At the GLLB-SC level, TiSrO3 (No. 99) shows a calculated band gap of 3.9 eV. In the lab, TiSrO3 (Pm-3m) shows a band gap of 3.2 eV (bulk).
At the MS2 level, Pt2NbTaSSe7 (No. 6) (remark: doubtful: it includes the strain energy of another functional's geometry) shows an energy of mixing from Ta2Pt2SSe7 and Nb2Pt2SSe7 in the Pm structure of 3.503 meV/atom.